DFT results

We ran r2SCAN+D3(BJ) on trigonal ZrPt2SSe5 (P3m1) and found that its heat of formation is -0.87 eV atom⁻¹.

When C6H6IP (P21/m) (-2.4% uniaxial strain along [010], other dimensions held) is calculated with HSE06+D3, the computed minimum direct band gap is 3.877 eV.

We ran DFT-r2SCAN on SnGe5S6 (P2/m) and found that its average distance from the S site to its 6 nearest neighbors is 2.734 Å.

When hexagonal ZrGe (P63/mmc) (atoms initially in the NiAs-type arrangement) is calculated with DFT-r2SCAN, the atomic volume is 21.5 A^3/atom.

When rhombohedral V2TiZr2N5 (R3m) (+1.5% [0001] uniaxial strain) is calculated with DFT-PBEsol, the atomic volume is 10.0 A^3/atom.

When tetragonal Ag3InAl2Se6 (I-4) is calculated with B3PW91, the computed minimum direct band gap is 2.010 eV.

We ran DFT-r2SCAN on Na2HgMnCl6 (R3) (spins alternating (10-10) planes) and found that its net spin moment is 0.00 μ_B/atom.

We ran PBEsol+D3 on tetragonal Rb2CaMgSb2 (P-4m2) (+1% [001] uniaxial strain, lateral dimensions fixed) and found that its conduction-band effective mass is 0.14 m_0.